Computed values

SnS2 (space group R-3m), P = 1 GPa / r2SCAN+D3(BJ) / average electron effective mass: 0.45 m_0
CaLaCd (space group I4mm) / vdW-DF-cx / formation energy from the elements: -0.20 eV per atom
Co4Ni3 (space group I4/mmm) / DFT-r2SCAN / magnetic moment: 1.34 μ_B/atom
C8H4As2 (space group P2_1/c) / TASK / directional harmonic mean hole mass ⟨1/mh*⟩⁻¹: 1.901 m_0
Cr2ZnC (space group R-3m) / DFT-PBEsol / volume per atom: 10.8 Å3/atom
Xe (space group Im-3m) / SCAN (remark: doubtful) / directional harmonic mean hole mass ⟨1/mh*⟩⁻¹: 2.092 m_0
ordered Hf0.5Ti0.5Rh3 (space group P4/mmm), (001) biaxial strain, ε = +2.4% / DFT-HSE06 / theoretical band gap Eg: 0.00 eV
Ni3Pt5Si4 (space group I-42m), I-42m configuration, 58% heteroatomic pairs / LAK (remark: doubtful: it includes the strain energy of another functional's geometry) / relative energy taking the I-42m atomic ordering with 75% unlike-species pairs as zero: 31.49 meV per atom
AgZn5 (space group Cmmm), -1.5% uniaxial deformation along [010] / DFT-HSE06 / volume per atom: 15.3 Å3/atom
VIr2Co (space group Pmmn) / MS-PBEl (remark: doubtful: it includes the strain energy of another functional's geometry) / formation energy from the elements: -0.41 eV per atom
VWGe4 (space group C2/m), biaxially strained by -2.4% in the (100) plane, cell otherwise fixed / SCAN / near-Fermi-level density of states (DOS, window half-width ≈ 0.2 eV): 0.347 states/eV per atom
C4Br6 (space group R-3m), P = 4.5 GPa / rVV10 / average electron effective mass: 0.81 m_0
GeBi6Te10 (space group R-3m), (0001) biaxial strain, ε = -3.6% / revPBE0 / theoretical minimum direct band gap: 1.883 eV
Zr2VSi2 (space group P4/mbm) / DFT-r2SCAN / near-Fermi-level density of states (DOS, window half-width ≈ 0.2 eV): 0.515 states/eV per atom
Rb4BeAsP (space group R3m), on the lattice of Cs4BeAsP / DFT-HSE06 / avg. NN distance rNN: 2.941 angstrom / mean distance between the Rb site and its first-shell neighbors: 4.117 angstrom
SnSi4Ge4C (space group Cm) / DFT-r2SCAN / length of lattice vector a: 20.04 angstrom / b: 3.802 angstrom / cell parameter along the c axis: 5.423 angstrom / D_calc: 4.447 g/cc / avg. NN distance rNN: 2.240 angstrom / β angle of the conventional unit cell: 105.3 degrees
Al3Cu7 (space group Cm) / BEEF-vdW (remark: doubtful: it includes the strain energy of another functional's geometry) / formation energy from the elements: -0.09 eV per atom
CdZn3Te4 (space group I-42m) / DFT-PBEsol / Hill shear modulus: 20.93 GPa / Young's modulus (Voigt–Reuss–Hill average): 54.82 GPa / elastic stiffness constant C11: 65.84 GPa / elastic stiffness constant C12: 39.17 GPa / elastic stiffness constant C13: 39.03 GPa
ilmenite-type MgGeO3 (space group R-3), -1.5% uniaxial strain along [1-100] / mBJ / average electron effective mass: 0.43 m_0
CoAsS (space group P2/m) / DFT-r2SCAN / D_calc: 6.167 g/cc / avg. NN distance rNN: 2.259 angstrom / length of lattice vector a: 4.778 angstrom / b: 3.344 angstrom / cell parameter along the c axis: 5.607 angstrom / β angle of the conventional unit cell: 94.21 degrees [observed: CoAsS (cobaltite, Pca21): density = 6.3 g/cm³]
Ca2Fe2Pb2C (space group C2/m) / DFT-PBEsol / volume per atom: 19.8 Å3/atom
BiGa2FeO6 (space group R3) / MACE-MPA-0 (machine-learned potential) (remark: not the ground state) / Hill shear modulus: 52.56 GPa / Young's modulus (Voigt–Reuss–Hill average): 140.4 GPa / elastic stiffness constant C11: 250.0 GPa / elastic stiffness constant C12: 134.4 GPa / elastic stiffness constant C13: 83.66 GPa / elastic stiffness constant C33: 200.2 GPa
L10 NbIr, +1% uniaxial deformation along [001] / DFT (LDA) / near-Fermi-level density of states (DOS, window half-width ≈ 0.2 eV): 0.852 states/eV per atom / mean magnitude of the group velocity on the Fermi surface: 6.080 10⁵ m/s / σ (uniaxial, tension positive): 3.039 GPa
MoPt2Se5Te (space group Cm) / PET-MAD-S 1.6 (machine-learned potential) (remark: doubtful: it includes the strain energy of another functional's geometry) / formation energy from the elements: -0.38 eV per atom
MnFe4Pt3Ni4 (space group Pmmm) / rMS-RPBEl / magnetic moment: 1.69 μ_B/atom
AgScF4 (space group P4/mmm) / DFT (LDA) / volume per atom: 11.9 Å3/atom
Ag2Cr3NbS8 (space group R-3m), 120-degree spin ordering / DFT-PBEsol / avg. NN distance rNN: 2.393 angstrom
YZnAsO (space group P4/nmm) / DFT-r2SCAN / directional harmonic mean hole mass ⟨1/mh*⟩⁻¹: 0.372 m_0
Ti5Nb4Ir (space group P4/mmm), fixed Ti5Mo4Ir cell / DFT-PBEsol / bulk modulus B0: 205 GPa
PbSi4O9 (space group P-6c2) / TM / volume per atom: 12.0 Å3/atom
CaZnAsI (space group R-3m), strained +3.6% in shear between [1-100] and [0001] / HSE06+D3(BJ) / theoretical band gap Eg: 1.54 eV
Cu6SnGe (space group P4/mmm) / PET-OMat-S (machine-learned potential) (remark: without LO-TO splitting) / top zone-centre optical mode: 200 cm^-1